Calculated properties

DFT-PBEsol gives Mg3ZnO4 (space group Cmmm) ((001)-plane biaxial strain: -1.2%) a static dielectric constant of 12.
Measurements on unstrained Al2O3 (corundum, R-3c) find a static permittivity of 9.8 (possibly at 500 C). PBE+D3(BJ) gives aluminum oxide (space group R-3) (under uniaxial strain of +1% in the [0001] direction) a static dielectric constant of 10.